Q: What does transition-state theory on rev-vdW-DF2//r²SCAN+rVV10 (no better than guessing on published processes) give for the initial uptake of dicarbonyl(cyclopentadienyl)cobalt after the inhibitor bis(dimethylamino)dimethylsilane (100 Pa; a layer with a one-molecule gap in each cell wherever it stays, which leaves SiOCH with none) on bare Ru(0001) vs. methylated a-SiO2 as a SiOCH model (2.8 nm⁻² Si-CH3, 1.4 nm⁻² OH) (under 10 Pa of precursor) (remark: this method missed its lab check on sticking probabilities; first steps on ideal surfaces, not a film's selectivity; one patch of a glass that a learned potential made; the slab may have a lower form; this approach missed its lab check on selectivity; uptake on Ru(0001) may be too high)?
A: The log10 of the uptake rate on Ru(0001) over that on SiOCH (150 °C) is 18.3, the log10 of the uptake rate on Ru(0001) over that on SiOCH (250 °C) is 15.6 and the log10 of the uptake rate on Ru(0001) over that on SiOCH (350 °C) is 13.8.